Calculated properties

a free-standing (011) film of 8 cation layers cut from monoclinic (P21/c) Hf0.5Zr0.5O2, Hf and Zr in alternate planes, in-plane lattice relaxed, with areas as cut, bare by one-shot HSE06 on r2SCAN+rVV10 orbitals and geometries (remark: not checked against measurements) -> surface formation energy (mean of both faces) 1.52 J m⁻², energy difference E − E_m (m: bulk monoclinic P21/c phase) 447.0 meV per cation
m-HfO2 (101) slab in vacuum (P21/c, 8 cation layers), 2 H2O adsorbed on each surface per 41 Å² cell by r2SCAN on r2SCAN+rVV10 geometries (remark: the same calculation in r2SCAN+rVV10 missed its lab check) -> surface formation energy (mean of both faces, relative to the crystal and free H2O at 0 K) 0.33 J m⁻², reaction energy per H2O taken up by the bare film (negative if exothermic) -1.958 eV
m-ZrO2 (001) slab in vacuum (P21/c, 6 cation layers), 2 H2O adsorbed on each surface per 27 Å² cell by LDA on r2SCAN+rVV10 geometries (remark: the same calculation in r2SCAN+rVV10 missed its lab check) -> surface formation energy (mean of both faces, relative to the crystal and free H2O at 0 K) -0.39 J m⁻², reaction energy per H2O taken up by the bare film (negative if exothermic) -1.866 eV
free-standing (100) film of 7 cation layers cut from body-centred tetragonal (P42/mnm) GaN, bare slab, Miller indices for a 5.5 × 5.5 × 3.2 Å cell by r2SCAN+rVV10 (remark: not checked against measurements) -> surface formation energy (mean of both faces) 1.49 J m⁻², energy above the bulk wurtzite phase (P63mc) 357.6 meV per cation, energy of the crystal that it was cut from relative to the bulk wurtzite (P63mc) phase 125.9 meV per cation, vacuum-level difference ΔE_vac between the two sides (absolute value) 0.00 eV